First-principles data

| Compound | Symmetry | Functional | Volume [Å³/atom] |
|---|---|---|---|
| SrMg2Pd | Cmcm | r2SCAN | 25.3 |
| La2GaTe | Cmcm | r2SCAN+rVV10 | 31.1 |
| AlGe | Pnnm | r2SCAN | 21.4 |
| AlTe | R3m | r2SCAN+D4 | 31.6 |